Na2TiSe3 in C2/m by r²SCAN -> conduction-band density-of-states effective mass 7.1 mₑ, 300 K effective density of conduction-band states NC 4.8e+20 cm⁻³, energy separation between the two lowest conduction bands 0.02 eV, mh 0.56 mₑ, hole DOS mass mdh 0.87 mₑ, effective valence band density of states (300 K) 2e+19 cm⁻³
Ba4YCo3O12 in Cm by r2SCAN+U -> C11 206 GPa, C12 74.1 GPa, C13 73.1 GPa, C22 204 GPa, C23 70.1 GPa, C33 233 GPa
Zr2TiNiIr2Al3 in #38 by r²SCAN -> compression modulus 170 GPa
Hf6FeZn2 in P-62m by r2SCAN + SOC -> anisotropy constant K 0.44 MJ/m³, magnetic anisotropy energy (MAE) 0.48 meV per magnetic atom